Simulation summary

*HCN → *CH + *N over Co(0001)
functional: harmonic transition-state theory on rev-vdW-DF2
remark: this method missed its lab check on barriers
log10 of the rate constant of the forward reaction in s⁻¹ at 200 °C: 0.3
log10 of the rate constant of the forward reaction in s⁻¹ at 300 °C: 2.5
log10 of the rate constant of the forward reaction in s⁻¹ at 400 °C: 4.1
log10(k_rev/s⁻¹) at 300 °C, per site at unit coverages: 2.2
log10 of the reactive uptake coefficient per gas-surface collision at T = 300 °C: 0.0

CH2NH* dissociation to CH2N* + H* on Ni-terminated δ-Ni2Si(100) (cell axes ordered b < a < c)
functional: harmonic transition-state theory on r²SCAN+rVV10//rev-vdW-DF2
remark: the same calculation in rev-vdW-DF2 missed its lab check on barriers
log10 of the rate constant of the forward reaction in s⁻¹ at 200 °C: 0.0
log10 of the rate constant of the forward reaction in s⁻¹ at 300 °C: 2.3
log10 of the rate constant of the forward reaction in s⁻¹ at 400 °C: 3.9
log10(k_rev/s⁻¹) at 300 °C, per site at unit coverages: 3.2
log10 of the reactive uptake coefficient per gas-surface collision at T = 300 °C: -0.4

elementary step SiClF3* → SiClF2* + F* on Si-terminated MoSi2(10-11) (hexagonal phase)
functional: harmonic transition-state theory on RPBE//rev-vdW-DF2
remark: the reactant is unbound in this method, so this means little
log10 of the rate constant of the forward reaction in s⁻¹ at 200 °C: -0.1
log10 of the rate constant of the forward reaction in s⁻¹ at 300 °C: 2.0
log10 of the rate constant of the forward reaction in s⁻¹ at 400 °C: 3.5

reaction Ru(dmbd)(CO)2* → Ru(CO)2* + dmbd* on Ru(10-11), dmbd: 2,3-dimethylbutadiene
functional: harmonic transition-state theory on r²SCAN+rVV10//rev-vdW-DF2
remark: the same calculation in rev-vdW-DF2 missed its lab check on barriers; DFT didn't follow the whole path
log10 of the rate constant of the forward reaction in s⁻¹ at 200 °C: 7.2
log10 of the rate constant of the forward reaction in s⁻¹ at 300 °C: 8.1
log10 of the rate constant of the forward reaction in s⁻¹ at 400 °C: 8.7
log10(k_rev/s⁻¹) at 300 °C, per site at unit coverages: 2.6

*CH2COH → *CHCOH + *H over Ni(111)
functional: harmonic transition-state theory on optB88-vdW//rev-vdW-DF2
remark: the same calculation in rev-vdW-DF2 missed its lab check on barriers; the saddle is mainly another motion than the bond's breaking
log10 of the rate constant of the forward reaction in s⁻¹ at 200 °C: 10.2
log10 of the rate constant of the forward reaction in s⁻¹ at 300 °C: 10.6
log10 of the rate constant of the forward reaction in s⁻¹ at 400 °C: 11.0
log10(k_rev/s⁻¹) at 300 °C, per site at unit coverages: 5.0

reaction Ti(N(CH3)2)2CpN* → Ti(N(CH3)2)2(Cp)* + N* on N/Ti-terminated TiN(100)
functional: harmonic transition-state theory on rev-vdW-DF2
remark: this method missed its lab check on barriers; a much lower path may exist; DFT didn't follow the whole path
log10 of the rate constant of the forward reaction in s⁻¹ at 200 °C: -12.4
log10 of the rate constant of the forward reaction in s⁻¹ at 300 °C: -8.0
log10 of the rate constant of the forward reaction in s⁻¹ at 400 °C: -4.9
log10(k_rev/s⁻¹) at 300 °C, per site at unit coverages: 4.9

reaction Al(acac)(CH3)* → Al(CH3)* + acac* on Mo(110), acac: acetylacetonate
functional: harmonic transition-state theory on rev-vdW-DF2
remark: this method missed its lab check on barriers; DFT didn't follow the whole path
log10 of the rate constant of the forward reaction in s⁻¹ at 200 °C: 5.9
log10 of the rate constant of the forward reaction in s⁻¹ at 300 °C: 7.2
log10 of the rate constant of the forward reaction in s⁻¹ at 400 °C: 8.1
log10(k_rev/s⁻¹) at 300 °C, per site at unit coverages: 9.1

reaction SiOCH(CH2N(CH3)2)(CH3)* → dmap* + Si* on Cu(111), dmap: 1-dimethylamino-2-propoxide
functional: harmonic transition-state theory on RPBE//rev-vdW-DF2
log10 of the rate constant of the forward reaction in s⁻¹ at 200 °C: -3.8
log10 of the rate constant of the forward reaction in s⁻¹ at 300 °C: -0.9
log10 of the rate constant of the forward reaction in s⁻¹ at 400 °C: 1.1
log10(k_rev/s⁻¹) at 300 °C, per site at unit coverages: 9.4

reaction Rh(acac)(CO)2* → Rh(CH3C(O)CHC(CH2)O)(CO)2* + H* on Rh(111) precovered with 3.8 NH per nm², 1.57 nm² cell, acac: acetylacetonate
functional: harmonic transition-state theory on RPBE//rev-vdW-DF2
remark: may be too fast, as any rise to the separated fragments isn't counted
log10 of the rate constant of the forward reaction in s⁻¹ at 200 °C: 7.4
log10 of the rate constant of the forward reaction in s⁻¹ at 300 °C: 8.3
log10 of the rate constant of the forward reaction in s⁻¹ at 400 °C: 8.9
log₁₀ of the reaction probability per gas-surface collision at 300 °C, without blocking by the layer: -9.0

the reaction SiHCl3* → SiHCl2* + Cl* on Si-terminated NiSi2(111)
functional: harmonic transition-state theory on RPBE//rev-vdW-DF2
remark: the reactant is unbound in this method, so this means little
log10 of the rate constant of the forward reaction in s⁻¹ at 200 °C: 3.1
log10 of the rate constant of the forward reaction in s⁻¹ at 300 °C: 4.7
log10 of the rate constant of the forward reaction in s⁻¹ at 400 °C: 5.9

the reaction SiH2I2* → SiH2I* + I* on Si-terminated CoSi2(111) precovered with 16.1 Si per nm², 1.12 nm² cell
functional: harmonic transition-state theory on r²SCAN+rVV10//rev-vdW-DF2
remark: the same calculation in rev-vdW-DF2 missed its lab check on clean surfaces' barriers
log10 of the rate constant of the forward reaction in s⁻¹ at 200 °C: 8.5
log10 of the rate constant of the forward reaction in s⁻¹ at 300 °C: 9.1
log10 of the rate constant of the forward reaction in s⁻¹ at 400 °C: 9.6
log10(k_rev/s⁻¹) at 300 °C, per site at unit coverages: -2.0
log10 of the reactive uptake coefficient per gas-surface collision at T = 300 °C: -3.4

breakdown of CoH(PF3)4 already adsorbed on Al/Co-terminated CoAl(110) into CoH(PF3)3* and PF3*
functional: harmonic transition-state theory on optB88-vdW//rev-vdW-DF2
remark: the same calculation in rev-vdW-DF2 missed its lab check on barriers; only an estimate, as no saddle converged; a reactant or product has no intact minimum; further bonds break past the saddle
log10 of the rate constant of the forward reaction in s⁻¹ at 200 °C: 1.0
log10 of the rate constant of the forward reaction in s⁻¹ at 300 °C: 3.1
log10 of the rate constant of the forward reaction in s⁻¹ at 400 °C: 4.6
log10 of the reactive uptake coefficient per gas-surface collision at T = 300 °C: -8.6

reaction ScCl* → Sc* + Cl* on Al/Sc-terminated Al3Sc(111) precovered with 13.8 Al per nm², 1.16 nm² cell
functional: harmonic transition-state theory on optB88-vdW//rev-vdW-DF2
remark: the same calculation in rev-vdW-DF2 missed its lab check on clean surfaces' barriers
log10 of the rate constant of the forward reaction in s⁻¹ at 200 °C: -1.7
log10 of the rate constant of the forward reaction in s⁻¹ at 300 °C: 0.7
log10 of the rate constant of the forward reaction in s⁻¹ at 400 °C: 2.4
log10(k_rev/s⁻¹) at 300 °C, per site at unit coverages: 11.4

reaction IrO(EtCp)* → IrO* + (EtCp)* on Ir(211)
functional: harmonic transition-state theory on rev-vdW-DF2
remark: this method missed its lab check on barriers; no saddle, as the path falls straight to the products
log10 of the rate constant of the forward reaction in s⁻¹ at 200 °C: 12.2
log10 of the rate constant of the forward reaction in s⁻¹ at 300 °C: 12.3
log10 of the rate constant of the forward reaction in s⁻¹ at 400 °C: 12.3
log10(k_rev/s⁻¹) at 300 °C, per site at unit coverages: 3.1

the reaction PF2* → PF* + F* on Al/Ni-terminated NiAl(110)
functional: harmonic transition-state theory on r²SCAN+rVV10//rev-vdW-DF2
remark: the same calculation in rev-vdW-DF2 missed its lab check on barriers
log10 of the rate constant of the forward reaction in s⁻¹ at 200 °C: 11.3
log10 of the rate constant of the forward reaction in s⁻¹ at 300 °C: 11.4
log10 of the rate constant of the forward reaction in s⁻¹ at 400 °C: 11.6
log10(k_rev/s⁻¹) at 300 °C, per site at unit coverages: 4.6

reaction Rh(CH3C(O)CHC(CH2)O)(acac)* → Rh(acac)* + CH3C(O)CHC(CH2)O* on Si-terminated MnP-type RhSi(011) (axes b < a < c), acac: acetylacetonate
functional: harmonic transition-state theory on rev-vdW-DF2
remark: this method missed its lab check on barriers; the surface itself rearranges; the saddle is mainly another motion than the bond's breaking
log10 of the rate constant of the forward reaction in s⁻¹ at 200 °C: 10.6
log10 of the rate constant of the forward reaction in s⁻¹ at 300 °C: 10.8
log10 of the rate constant of the forward reaction in s⁻¹ at 400 °C: 11.0
log10(k_rev/s⁻¹) at 300 °C, per site at unit coverages: -0.3

the reaction Ta(CH3O)3N* + H* → Ta(CH3O)2N* + CH3OH* on N-terminated ε-TaN(10-11)
functional: harmonic transition-state theory on rev-vdW-DF2
remark: this method missed its lab check on barriers; the saddle is only one stage's, and another may be higher; DFT didn't follow the whole path
log10 of the forward rate coefficient in s⁻¹ per surface site at 200 °C, for unit coverages of the reactants: -8.9
log10 of the forward rate coefficient in s⁻¹ per surface site at 300 °C, for unit coverages of the reactants: -5.0
log10 of the forward rate coefficient in s⁻¹ per surface site at 400 °C, for unit coverages of the reactants: -2.3
log10(k_rev/s⁻¹) at 300 °C, per site at unit coverages: 5.3

bond scission in SiBrI3* yielding SiI3* + Br* on Si-terminated TiSi(210) (axes chosen so that b < c < a)
functional: harmonic transition-state theory on r²SCAN+rVV10//rev-vdW-DF2
remark: the same calculation in rev-vdW-DF2 missed its lab check on barriers; an adsorbate has partly split; it probably has a faster way to split; no saddle was found on the path
log10 of the rate constant of the forward reaction in s⁻¹ at 200 °C: 10.7
log10 of the rate constant of the forward reaction in s⁻¹ at 300 °C: 11.2
log10 of the rate constant of the forward reaction in s⁻¹ at 400 °C: 11.6
log10(k_rev/s⁻¹) at 300 °C, per site at unit coverages: 5.4

formation of CH2* and C* from CH2C* on the Si-terminated (021) facet of TiSi2 in the C49 structure (axis convention a < c < b)
functional: harmonic transition-state theory on rev-vdW-DF2
remark: this method missed its lab check on barriers
log10 of the rate constant of the forward reaction in s⁻¹ at 200 °C: 2.6
log10 of the rate constant of the forward reaction in s⁻¹ at 300 °C: 4.4
log10 of the rate constant of the forward reaction in s⁻¹ at 400 °C: 5.7
log10(k_rev/s⁻¹) at 300 °C, per site at unit coverages: 1.0

elementary step Mo(NH2)Cl* + H* → Mo(NH2)* + HCl* on β-Mo2N(001) with mixed Mo/N termination
functional: harmonic transition-state theory on r²SCAN+rVV10//rev-vdW-DF2
remark: the same calculation in rev-vdW-DF2 missed its lab check on barriers; the program warned about an electronic state; the saddle is only one stage's, and another may be higher; DFT didn't follow the whole path
log10 of the forward rate coefficient in s⁻¹ per surface site at 200 °C, for unit coverages of the reactants: -20.3
log10 of the forward rate coefficient in s⁻¹ per surface site at 300 °C, for unit coverages of the reactants: -14.3
log10 of the forward rate coefficient in s⁻¹ per surface site at 400 °C, for unit coverages of the reactants: -10.1

the reaction Ta(CH3)2Cl2* → Ta(CH3)Cl2* + CH3* on Al-terminated Al3Ta(110)
functional: harmonic transition-state theory on RPBE//rev-vdW-DF2
log10 of the rate constant of the forward reaction in s⁻¹ at 200 °C: 7.9
log10 of the rate constant of the forward reaction in s⁻¹ at 300 °C: 8.9
log10 of the rate constant of the forward reaction in s⁻¹ at 400 °C: 9.6
log10(k_rev/s⁻¹) at 300 °C, per site at unit coverages: 6.7

the reaction SiClF* → SiCl* + F* on Ru/Si-terminated CsCl-type RuSi(110)
functional: harmonic transition-state theory on optB88-vdW//rev-vdW-DF2
remark: the same calculation in rev-vdW-DF2 missed its lab check on barriers
log10 of the rate constant of the forward reaction in s⁻¹ at 200 °C: 5.1
log10 of the rate constant of the forward reaction in s⁻¹ at 300 °C: 6.4
log10 of the rate constant of the forward reaction in s⁻¹ at 400 °C: 7.3
log10(k_rev/s⁻¹) at 300 °C, per site at unit coverages: 11.7